Computed values

Crystal & Symmetry & System & Method & Result \\
\hline
CsTl$_{2}$NbSe$_{4}$ & #121 & in the unit cell of CsTl$_{2}$NbS$_{4}$ & HSE06 hybrid DFT & nearest-neighbor distance averaged over all atoms 2.725 angstrom; average distance from the Se site to the atoms in its nearest-neighbour shell 2.389 angstrom \\
RbCrSe$_{2}$ & #166 & magnetic moments in a 90° spiral & DFT (PBEsol) & nearest-neighbor distance averaged over all atoms 2.747 angstrom \\
Ga$_{2}$Al$_{4}$P$_{5}$As & #8 & +3% (001) biaxial strain, out-of-plane dimension fixed & r2SCAN meta-GGA & nearest-neighbor distance averaged over all atoms 2.409 angstrom; min. Ga–1NN distance 2.390 angstrom; longest Ga bond length in the first coordination shell 2.475 angstrom \\
WNb$_{3}$S$_{7}$Te & #6 & +2.4% (001) biaxial strain, out-of-plane dimension fixed & r2SCAN+rVV10 & nearest-neighbor distance averaged over all atoms 2.486 angstrom; min. W–1NN distance 2.407 angstrom; longest W bond length in the first coordination shell 2.446 angstrom \\
BaAlO3 & Pm-3m & on the lattice of BaInO3 & r2SCAN meta-GGA & nearest-neighbor distance averaged over all atoms 2.287 angstrom; average distance from the Al site to its 6 nearest neighbors 2.112 angstrom \\
RbCuF$_{6}$ & #148 & in the unit cell of CsCuF$_{6}$ & HSE06 hybrid DFT & nearest-neighbor distance averaged over all atoms 1.931 angstrom \\
Se & #20 & uniaxial strain ∥ [010]: -3%, transverse dimensions constant & rev-vdW-DF2 & nearest-neighbor distance averaged over all atoms 2.310 angstrom; min. Se–1NN distance 2.310 angstrom; longest Se bond length in the first coordination shell 2.513 angstrom \\
Ti2MoS2Se4 & P3m1 & on the lattice of Nb2MoS2Se4 & r2SCAN+rVV10 & nearest-neighbor distance averaged over all atoms 2.510 angstrom; average distance from the Ti site to its 6 nearest neighbors 2.538 angstrom \\